Simulation summary

| Formula | Space group | Functional | Density of states within about 0.4 eV of the Fermi level [states/eV per atom] | Energy of mixing from NbW3Ni4Ge4 and NbW3Co4Ge4 in the Pm structure [meV/atom] |
|---|---|---|---|---|
| NbW₃Co₂Ni₂Ge₄ | #6 | r2SCAN+rVV10 | 0.599 | 11.58 |